DFT results

According to DFT-r2SCAN, La1 O6 Sm3 [No. 8] has an enthalpy of formation of -3.69 eV/atom. At the DFT-r2SCAN level, α-NaFeO2-type SrHfN2 shows an enthalpy of formation of -1.61 eV/atom.